Task: estimate the GGA-PBE result for perovskite barium stannate (20 GPa) (remark: doubtful).
Answer: hole effective mass m$_h$* harmonically averaged over directions 0.946 mₑ